Relaxed structures from a DFT study of interstitial H at the Ga core of the 30° Shockley partial in GaP (F-43m)

They can include metastable forms and reference structures, such as a clean host or a free molecule. Learned potentials proposed many of the starting structures, and made any amorphous part.

The defect in the perfect supercell (Ga288HP288, net moment 1 μB), relaxed in r2SCAN:
577
Lattice="20.0321 -18.8864 0 20.0321 18.8864 0 0 0 15.4207" pbc="T T T"
P 20.033 -16.524 0
Ga 22.258 -15.739 0.001
P 15.583 -13.365 0.001
P 22.258 -13.378 0.001
Ga 17.81 -12.584 0
Ga 24.483 -12.595 0.001
P 11.128 -10.223 0
P 17.809 -10.225 0
P 24.483 -10.233 0.001
Ga 13.355 -9.439 0
Ga 20.036 -9.441 0
Ga 26.709 -9.45 0
P 13.356 -7.08 0
P 20.037 -7.082 0
P 26.716 -7.085 -0.001
Ga 8.901 -6.294 0
Ga 15.582 -6.296 0
Ga 22.263 -6.295 0
Ga 28.946 -6.306 0.003
P 8.901 -3.935 0
P 15.583 -3.936 0
P 22.263 -3.935 0
Ga 11.128 -3.151 0
Ga 17.809 -3.151 0
Ga 4.447 -3.149 0
Ga 24.488 -3.147 -0.001
P 4.448 -0.789 0
P 11.129 -0.791 0
P 17.809 -0.792 0
P 24.487 -0.786 0
P 37.839 -0.782 -0.001
P 31.142 -0.707 0.032
Ga 0 0.001 0.002
Ga 6.675 -0.005 0
Ga 13.355 -0.007 0
Ga 20.034 -0.003 0
Ga 26.712 0.004 0.001
Ga 33.389 0.025 0.004
P 6.674 2.354 0
P 13.356 2.352 0
P 20.034 2.358 0
P 26.71 2.366 0
P 33.389 2.383 0.003
Ga 8.901 3.136 0.001
Ga 15.583 3.135 0
Ga 22.259 3.147 0
Ga 28.932 3.164 0.002
Ga 35.617 3.163 0.002
P 8.899 5.494 0.001
P 15.583 5.493 0.002
P 22.258 5.508 0
P 28.933 5.522 0
Ga 11.127 6.273 0.003
Ga 17.806 6.288 0.001
Ga 24.483 6.297 0
Ga 31.16 6.304 0
P 11.128 8.63 0.002
P 17.806 8.649 0.001
P 24.482 8.658 0
Ga 13.37 9.374 0.026
Ga 20.03 9.441 0
Ga 26.706 9.448 0
P 13.377 11.718 0.04
P 20.029 11.802 0
P 26.706 11.807 0
Ga 22.254 12.59 0
P 22.254 14.951 0
Ga 17.802 15.739 0
Ga 31.126 -3.046 0.063
Ga 18.919 -15.737 1.927
P 18.92 -13.376 1.928
P 25.596 -13.382 1.928
Ga 14.469 -12.582 1.929
Ga 21.145 -12.591 1.928
P 14.469 -10.223 1.928
P 21.146 -10.23 1.928
P 27.822 -10.237 1.927
Ga 10.014 -9.439 1.928
Ga 16.696 -9.44 1.928
Ga 23.372 -9.445 1.928
P 10.015 -7.079 1.928
P 16.696 -7.081 1.928
P 23.375 -7.083 1.927
P 30.047 -7.094 1.931
Ga 12.242 -6.295 1.928
Ga 18.923 -6.297 1.927
Ga 25.601 -6.297 1.926
Ga 32.267 -6.306 1.922
P 5.561 -3.934 1.927
P 12.242 -3.936 1.928
P 18.923 -3.937 1.927
P 25.6 -3.935 1.927
P 32.273 -3.937 1.92
Ga 14.469 -3.151 1.928
Ga 7.788 -3.149 1.928
Ga 21.149 -3.149 1.927
Ga 27.825 -3.147 1.926
Ga 34.497 -3.142 1.925
P 1.112 -0.787 1.929
P 7.788 -0.79 1.928
P 14.469 -0.792 1.928
P 21.148 -0.789 1.927
P 27.823 -0.781 1.93
P 34.498 -0.781 1.926
Ga 3.338 -0.001 1.928
Ga 10.015 -0.007 1.928
Ga 16.696 -0.008 1.927
Ga 23.373 0 1.927
Ga 36.725 0.004 1.926
P 3.338 2.359 1.928
P 10.015 2.352 1.929
P 16.696 2.352 1.928
P 23.372 2.361 1.927
P 30.039 2.401 1.942
P 36.725 2.365 1.927
Ga 5.564 3.144 1.928
Ga 12.242 3.135 1.929
Ga 18.92 3.143 1.928
Ga 25.596 3.151 1.928
Ga 32.273 3.164 1.932
P 12.244 5.493 1.931
P 18.92 5.504 1.928
P 25.596 5.512 1.928
P 32.274 5.522 1.93
Ga 7.79 6.288 1.927
Ga 14.476 6.262 1.94
Ga 21.144 6.294 1.927
Ga 27.819 6.304 1.929
P 21.143 8.655 1.927
P 27.82 8.664 1.928
Ga 10.017 9.429 1.927
Ga 16.694 9.436 1.929
Ga 23.368 9.444 1.927
P 16.688 11.8 1.925
P 23.367 11.805 1.927
Ga 18.915 12.59 1.927
Ga 25.593 12.593 1.927
P 18.915 14.952 1.927
Ga 21.142 15.739 1.927
Ga 30.033 0.052 1.952
P 14.482 8.614 1.951
P 20.031 -16.525 3.855
Ga 22.257 -15.739 3.855
P 15.58 -13.374 3.855
P 22.258 -13.379 3.855
Ga 17.807 -12.59 3.855
Ga 24.484 -12.593 3.855
P 11.128 -10.223 3.856
P 17.807 -10.229 3.855
P 24.485 -10.232 3.855
Ga 13.355 -9.439 3.856
Ga 20.033 -9.444 3.855
Ga 26.711 -9.446 3.855
P 13.355 -7.08 3.855
P 20.035 -7.084 3.855
P 26.711 -7.085 3.855
Ga 8.901 -6.293 3.855
Ga 15.582 -6.296 3.855
Ga 22.261 -6.297 3.855
Ga 28.936 -6.297 3.857
P 8.902 -3.934 3.855
P 15.583 -3.937 3.855
P 22.261 -3.936 3.855
P 28.937 -3.936 3.854
P 35.609 -3.934 3.853
Ga 11.128 -3.15 3.855
Ga 17.81 -3.153 3.854
Ga 4.448 -3.147 3.855
Ga 24.487 -3.148 3.855
Ga 31.163 -3.146 3.853
P 4.45 -0.787 3.856
P 11.129 -0.791 3.856
P 17.81 -0.794 3.854
P 24.483 -0.787 3.856
P 31.158 -0.781 3.855
P 37.836 -0.785 3.855
Ga -0.002 0.001 3.855
Ga 6.676 -0.002 3.855
Ga 13.356 -0.008 3.856
Ga 20.034 -0.004 3.855
Ga 26.707 0.002 3.856
Ga 33.384 0.005 3.855
P 6.677 2.358 3.855
P 13.357 2.351 3.857
P 20.034 2.357 3.855
P 26.708 2.365 3.857
P 33.385 2.366 3.855
Ga 8.903 3.143 3.855
Ga 15.585 3.13 3.86
Ga 22.258 3.147 3.854
Ga 28.927 3.171 3.866
Ga 35.612 3.151 3.855
P 8.904 5.503 3.855
P 15.588 5.487 3.864
P 22.258 5.508 3.854
P 28.93 5.527 3.861
Ga 11.131 6.287 3.855
Ga 17.808 6.29 3.856
Ga 24.482 6.298 3.855
Ga 31.159 6.305 3.857
P 11.131 8.648 3.856
P 17.808 8.652 3.857
P 24.482 8.659 3.855
Ga 13.356 9.435 3.856
Ga 20.032 9.442 3.856
Ga 26.706 9.45 3.854
P 13.353 11.8 3.852
P 20.028 11.803 3.855
P 26.706 11.809 3.854
Ga 15.578 12.591 3.853
Ga 22.254 12.591 3.855
P 22.254 14.952 3.855
Ga 17.803 15.74 3.854
Ga 18.919 -15.738 5.783
P 18.919 -13.377 5.783
P 25.597 -13.38 5.783
Ga 14.467 -12.588 5.783
Ga 21.145 -12.591 5.783
P 14.468 -10.227 5.783
P 21.146 -10.231 5.783
P 27.824 -10.234 5.783
Ga 10.014 -9.437 5.783
Ga 16.694 -9.443 5.783
Ga 23.372 -9.445 5.783
P 10.015 -7.078 5.783
P 16.695 -7.083 5.783
P 23.373 -7.084 5.783
P 30.05 -7.086 5.783
Ga 12.242 -6.294 5.783
Ga 18.922 -6.298 5.783
Ga 25.599 -6.297 5.783
Ga 32.275 -6.298 5.783
P 5.562 -3.933 5.783
P 12.242 -3.936 5.783
P 18.922 -3.938 5.783
P 25.6 -3.936 5.783
P 32.273 -3.934 5.782
Ga 14.469 -3.152 5.783
Ga 7.788 -3.148 5.783
Ga 21.148 -3.15 5.783
Ga 27.825 -3.147 5.783
Ga 34.498 -3.145 5.783
P 1.111 -0.787 5.783
P 7.79 -0.788 5.783
P 14.47 -0.793 5.783
P 21.146 -0.79 5.783
P 27.823 -0.785 5.783
P 34.497 -0.784 5.783
Ga 3.337 0 5.783
Ga 10.016 -0.004 5.783
Ga 16.698 -0.013 5.783
Ga 23.37 0 5.783
Ga 30.048 0.004 5.783
Ga 36.724 0.002 5.783
P 16.701 2.344 5.783
P 3.338 2.36 5.783
P 10.017 2.356 5.783
P 23.369 2.361 5.783
P 30.045 2.368 5.783
P 36.724 2.363 5.783
Ga 5.564 3.146 5.783
Ga 12.244 3.14 5.783
Ga 18.922 3.142 5.783
Ga 25.593 3.151 5.783
Ga 32.271 3.153 5.783
P 12.244 5.5 5.783
P 18.922 5.504 5.783
P 25.594 5.513 5.783
P 32.272 5.514 5.783
Ga 7.791 6.291 5.783
Ga 14.469 6.286 5.783
Ga 21.146 6.294 5.783
Ga 27.815 6.314 5.783
P 14.469 8.649 5.783
P 21.145 8.655 5.783
P 27.817 8.67 5.783
Ga 10.017 9.438 5.783
Ga 16.693 9.441 5.783
Ga 23.37 9.444 5.783
P 16.69 11.803 5.783
P 23.367 11.805 5.783
Ga 18.916 12.591 5.783
Ga 25.593 12.594 5.783
P 18.915 14.952 5.783
Ga 21.141 15.739 5.783
P 20.031 -16.525 7.71
Ga 22.257 -15.739 7.71
P 15.58 -13.374 7.71
P 22.258 -13.379 7.71
Ga 17.807 -12.59 7.71
Ga 24.484 -12.593 7.71
P 11.128 -10.223 7.709
P 17.807 -10.229 7.71
P 24.485 -10.232 7.71
Ga 13.355 -9.439 7.709
Ga 20.033 -9.444 7.71
Ga 26.711 -9.446 7.71
P 13.355 -7.08 7.71
P 20.035 -7.084 7.71
P 26.711 -7.085 7.71
Ga 8.901 -6.293 7.71
Ga 15.582 -6.296 7.71
Ga 22.261 -6.297 7.711
Ga 28.936 -6.297 7.709
P 8.902 -3.934 7.71
P 15.583 -3.937 7.71
P 22.261 -3.936 7.71
P 28.937 -3.936 7.711
P 35.609 -3.934 7.712
Ga 11.128 -3.15 7.71
Ga 17.81 -3.153 7.711
Ga 4.448 -3.147 7.71
Ga 24.487 -3.148 7.71
Ga 31.163 -3.146 7.712
P 4.45 -0.787 7.71
P 11.129 -0.791 7.71
P 17.81 -0.794 7.711
P 24.483 -0.787 7.709
P 31.158 -0.781 7.71
P 37.836 -0.785 7.711
Ga -0.002 0.001 7.71
Ga 6.676 -0.002 7.71
Ga 13.356 -0.008 7.709
Ga 20.034 -0.004 7.711
Ga 26.707 0.002 7.709
Ga 33.384 0.005 7.71
P 6.677 2.358 7.71
P 13.357 2.351 7.709
P 20.034 2.357 7.711
P 26.708 2.365 7.708
P 33.385 2.366 7.71
Ga 8.903 3.143 7.71
Ga 15.585 3.13 7.705
Ga 22.258 3.147 7.711
Ga 28.927 3.171 7.699
Ga 35.612 3.151 7.71
P 8.904 5.503 7.71
P 15.588 5.487 7.701
P 22.258 5.508 7.711
P 28.93 5.527 7.705
Ga 11.131 6.287 7.71
Ga 17.808 6.29 7.709
Ga 24.482 6.298 7.71
Ga 31.159 6.305 7.708
P 11.131 8.648 7.709
P 17.808 8.652 7.708
P 24.482 8.659 7.711
Ga 13.356 9.435 7.709
Ga 20.032 9.442 7.709
Ga 26.706 9.45 7.711
P 13.353 11.8 7.713
P 20.028 11.803 7.71
P 26.706 11.809 7.711
Ga 15.578 12.591 7.712
Ga 22.254 12.591 7.71
P 22.254 14.952 7.71
Ga 17.803 15.74 7.711
Ga 18.919 -15.737 9.638
P 18.92 -13.376 9.637
P 25.596 -13.382 9.637
Ga 14.469 -12.582 9.636
Ga 21.145 -12.591 9.637
P 14.469 -10.223 9.637
P 21.146 -10.23 9.637
P 27.822 -10.237 9.638
Ga 10.014 -9.439 9.637
Ga 16.696 -9.44 9.637
Ga 23.372 -9.445 9.637
P 10.015 -7.079 9.638
P 16.696 -7.081 9.638
P 23.375 -7.083 9.638
P 30.047 -7.094 9.635
Ga 12.242 -6.295 9.637
Ga 18.923 -6.297 9.638
Ga 25.601 -6.297 9.639
Ga 32.267 -6.306 9.644
P 5.561 -3.934 9.638
P 12.242 -3.936 9.638
P 18.923 -3.937 9.638
P 25.6 -3.935 9.638
P 32.273 -3.937 9.645
Ga 14.469 -3.151 9.638
Ga 7.788 -3.149 9.638
Ga 21.149 -3.149 9.638
Ga 27.825 -3.147 9.639
Ga 34.497 -3.142 9.64
P 1.112 -0.787 9.637
P 7.788 -0.79 9.637
P 14.469 -0.792 9.638
P 21.148 -0.789 9.638
P 27.823 -0.781 9.635
P 34.498 -0.781 9.639
Ga 3.338 -0.001 9.637
Ga 10.015 -0.007 9.637
Ga 16.696 -0.008 9.638
Ga 23.373 0 9.638
Ga 36.725 0.004 9.639
Ga 30.033 0.052 9.613
P 3.338 2.36 9.637
P 10.015 2.352 9.636
P 16.696 2.351 9.637
P 23.372 2.361 9.638
P 30.039 2.401 9.624
P 36.725 2.365 9.638
Ga 5.564 3.144 9.637
Ga 12.242 3.135 9.636
Ga 18.92 3.143 9.637
Ga 25.596 3.151 9.637
Ga 32.273 3.164 9.633
P 12.244 5.493 9.634
P 18.92 5.504 9.637
P 25.596 5.512 9.638
P 32.274 5.522 9.636
Ga 7.79 6.288 9.638
Ga 14.476 6.262 9.625
Ga 21.145 6.294 9.638
Ga 27.819 6.304 9.637
P 14.482 8.614 9.615
P 21.143 8.655 9.638
P 27.82 8.664 9.637
Ga 10.018 9.429 9.638
Ga 16.694 9.436 9.636
Ga 23.368 9.444 9.638
P 16.688 11.801 9.64
P 23.367 11.805 9.638
Ga 18.915 12.59 9.638
Ga 25.593 12.593 9.638
P 18.915 14.952 9.638
Ga 21.142 15.739 9.638
Ga 31.125 -3.046 11.502
P 31.142 -0.707 11.533
Ga 13.37 9.374 11.539
P 13.377 11.719 11.525
P 20.033 -16.524 11.565
Ga 22.258 -15.739 11.564
P 15.583 -13.365 11.564
P 22.258 -13.378 11.565
Ga 17.81 -12.584 11.565
Ga 24.483 -12.595 11.564
P 11.128 -10.223 11.565
P 17.809 -10.225 11.565
P 24.483 -10.233 11.564
Ga 13.355 -9.439 11.565
Ga 20.036 -9.441 11.565
Ga 26.709 -9.45 11.565
P 13.356 -7.08 11.565
P 20.037 -7.082 11.566
P 26.716 -7.085 11.566
Ga 8.901 -6.294 11.565
Ga 15.582 -6.296 11.565
Ga 22.263 -6.295 11.566
Ga 28.946 -6.306 11.562
P 8.901 -3.935 11.565
P 15.583 -3.936 11.565
P 22.263 -3.935 11.566
P 28.943 -3.937 11.569
P 35.604 -3.937 11.569
Ga 11.128 -3.151 11.565
Ga 17.809 -3.151 11.565
Ga 4.447 -3.149 11.566
Ga 24.488 -3.147 11.566
P 4.448 -0.789 11.565
P 11.129 -0.791 11.565
P 17.809 -0.792 11.566
P 24.487 -0.786 11.565
P 37.839 -0.782 11.566
Ga 0 0.001 11.564
Ga 6.675 -0.005 11.565
Ga 13.355 -0.007 11.565
Ga 20.034 -0.003 11.566
Ga 26.712 0.004 11.564
Ga 33.389 0.025 11.561
P 6.674 2.354 11.565
P 13.356 2.352 11.565
P 20.034 2.358 11.565
P 26.71 2.366 11.565
P 33.389 2.383 11.562
Ga 8.901 3.136 11.564
Ga 15.583 3.135 11.565
Ga 22.259 3.147 11.565
Ga 28.931 3.164 11.563
Ga 35.617 3.163 11.563
P 8.899 5.494 11.565
P 15.583 5.493 11.563
P 22.258 5.508 11.565
P 28.933 5.522 11.565
Ga 11.127 6.273 11.562
Ga 17.806 6.288 11.565
Ga 24.483 6.297 11.565
Ga 31.16 6.304 11.565
P 11.128 8.63 11.563
P 17.806 8.649 11.564
P 24.482 8.658 11.565
Ga 20.03 9.441 11.565
Ga 26.706 9.448 11.565
P 20.029 11.802 11.565
P 26.706 11.807 11.565
Ga 15.577 12.58 11.575
Ga 22.254 12.59 11.565
P 22.254 14.951 11.566
Ga 17.802 15.739 11.565
Ga 18.934 -15.718 13.493
P 18.927 -13.362 13.493
P 25.584 -13.396 13.493
Ga 14.469 -12.583 13.493
Ga 21.152 -12.583 13.493
P 27.795 -10.272 13.493
P 14.469 -10.224 13.493
P 21.15 -10.225 13.493
Ga 10.015 -9.438 13.493
Ga 16.696 -9.44 13.493
Ga 23.375 -9.441 13.493
P 30.003 -7.168 13.493
P 10.015 -7.079 13.493
P 16.696 -7.081 13.493
P 23.378 -7.081 13.493
Ga 32.275 -6.679 13.493
Ga 12.242 -6.295 13.493
Ga 18.923 -6.296 13.493
Ga 25.604 -6.295 13.493
H 32.274 -4.971 13.494
P 5.561 -3.935 13.493
P 12.242 -3.935 13.493
P 18.923 -3.936 13.493
P 25.604 -3.933 13.493
P 32.274 -3.406 13.493
Ga 14.469 -3.151 13.493
Ga 7.788 -3.15 13.493
Ga 21.149 -3.149 13.493
Ga 27.828 -3.142 13.493
Ga 34.571 -3.047 13.493
P 1.109 -0.789 13.493
P 7.788 -0.79 13.493
P 14.469 -0.792 13.493
P 21.148 -0.788 13.493
P 27.825 -0.78 13.493
P 34.537 -0.707 13.493
Ga 3.334 -0.005 13.493
Ga 10.015 -0.007 13.493
Ga 16.696 -0.008 13.493
Ga 23.373 0.001 13.493
Ga 30.044 0.026 13.493
Ga 36.755 0.051 13.493
P 3.332 2.354 13.493
P 10.015 2.353 13.493
P 16.696 2.352 13.493
P 23.372 2.361 13.493
P 30.044 2.384 13.493
P 36.742 2.4 13.493
Ga 5.557 3.134 13.493
Ga 12.242 3.136 13.493
Ga 18.92 3.143 13.493
Ga 25.597 3.151 13.493
Ga 32.274 3.162 13.493
P 12.242 5.494 13.493
P 18.919 5.504 13.493
P 25.596 5.512 13.493
P 32.274 5.52 13.493
Ga 7.775 6.263 13.493
Ga 14.471 6.273 13.493
Ga 21.144 6.294 13.493
Ga 27.82 6.305 13.493
P 14.47 8.63 13.493
P 21.143 8.655 13.493
P 27.82 8.664 13.493
Ga 9.986 9.375 13.493
Ga 16.691 9.429 13.493
Ga 23.368 9.443 13.493
P 16.695 11.792 13.493
P 23.367 11.804 13.493
Ga 18.918 12.589 13.493
Ga 25.593 12.592 13.493
P 18.913 14.95 13.493
Ga 21.14 15.737 13.493
P 28.943 -3.937 15.417
P 35.604 -3.938 15.417
Ga 15.577 12.58 15.411
